First-principles data

GGA-PBEsol run on D019 Ni₃Zr, (0001)-oriented surface, non-spin-polarized finished: vacuum work function = 4.67 eV
r²SCAN run on GaInCuAgTe₄ (I-4, no. 82), neutral silver-site vacancy finished: M_tot(with vacancy) − M_tot(pristine) = 0.00 μB
r2SCAN+rVV10 run on Zn₂HgTe₃ (Cc, no. 9) finished: mass density = 6.55 g/cm3, E_compound − E_competing phases = 4 meV atom⁻¹, cohesive energy = 2.32 eV atom⁻¹
r2SCAN, against HSE06's band edges run on BiNbO4 (P-1), O vacancy finished: depth of the V_O donor level below the conduction band edge = 1.03 eV, energy separation between the deepest defect level and the nearest band edge = 1.03 eV
r²SCAN run on Ir₃Ru₃Ce₂B₄ (P6/mmm, no. 191), (11-21)-oriented surface finished: E_surf = 2.40 J m⁻²
HSE run on BeMgS₂ (I-42d, no. 122) finished: calculated smallest direct band-gap energy E_g,dir = 4.16 eV, mass density = 2.24 g/cm3, E_compound − E_competing phases = 59 meV atom⁻¹
an optimally tuned hybrid (PBE-based, with a spin-orbit correction) run on SrGeSe₂ (Pmc2₁, no. 26) finished: min. direct gap minus E_g (optimally tuned hybrid DFT) = 0.02 eV
r2SCAN+rVV10 run on Mg2Ga2Se5 (P-3m1) finished: cell volume per atom = 23.2 A^3/atom
vdW-DF3-opt2 run on MgTe₂ (P-3m1, no. 164) finished: interlayer slip barrier per unit area = 18.69 meV/Å², barrier height for layer gliding (at the higher-barrier gap where there are two) = 18.69 meV/Å²
r²SCAN run on PdNaH₂ (P4/mmm, no. 123) finished: cell volume per atom = 10.8 A^3/atom
HSE run on PbCa₂₃Ge₄O₃₂ (Cmmm, no. 65) finished: formation enthalpy = -2.68 eV atom⁻¹
r²SCAN run on AlFe₂Dy (P-3m1, no. 164) (remark: 4f moments left out) finished: magnetization M = 1.07 Bohr magnetons per atom
r2SCAN+rVV10 run on GaInO₃ II, neutral oxygen-site vacancy finished: M_tot(with vacancy) − M_tot(pristine) = 0.00 μB
r²SCAN run on Ru₂LaB₂ (Fddd, no. 70) finished: mass density = 7.96 g/cm3, E_compound − E_competing phases = -64 meV atom⁻¹, cohesive energy = 6.37 eV atom⁻¹, DOS at E_F = 0.38 per eV per atom
r2SCAN+rVV10 run on V₃Te₂ (I4/mmm, no. 139) finished: mass density = 6.83 g/cm3, E_compound − E_competing phases = 247 meV atom⁻¹, cohesive energy = 4.22 eV atom⁻¹, DOS at E_F = 0.42 per eV per atom
r²SCAN run on tetragonal Nb₅Ge₃, (411)-oriented surface finished: vacuum work function = 4.04 eV
r2SCAN, against HSE06's band edges run on β-MgMoO4 (C2/m), interstitial O finished: donor CTL below the CB minimum = 3.69 eV, defect acceptor level above the valence band edge = 3.10 eV, energy separation between the deepest defect level and the nearest band edge = 2.10 eV
r²SCAN run on Sn₂Al₂O₇ (C2/c, no. 15), (021)-oriented surface finished: E_surf = 1.33 J m⁻²
r2SCAN+rVV10 run on Ni₃SrB (Imma, no. 74), (011)-oriented surface, non-spin-polarized finished: vacuum work function = 2.86 eV
r²SCAN run on NiNb (R-3m, no. 166) finished: mass density = 8.98 g/cm3, E_compound − E_competing phases = 11 meV atom⁻¹, cohesive energy = 5.75 eV atom⁻¹, DOS at E_F = 0.88 per eV per atom
r²SCAN run on ZrSc₈N₆ (C2/m, no. 12) finished: shear modulus = 100 GPa, Young's modulus E = 242 GPa
r²SCAN run on Co₅Fe₆Mn (Cmmm, no. 65), oxygen interstitial finished: binding energy for single-O insertion = 0.82 eV, change in cell volume induced by one extra oxygen atom = 9.5 Å³, change in the cell's net magnetic moment due to a single oxygen interstitial = 0.86 μB
r²SCAN run on C40 NbSi₂, (10-11)-oriented surface finished: E_surf = 1.94 J m⁻²
DD-r2SCANH with spin-orbit coupling run on AlCd₂CuSeS₃ (Cm, no. 8) finished: minimum direct energy gap less the fundamental gap with the dielectric-dependent hybrid DD-r²SCANH = 0.00 eV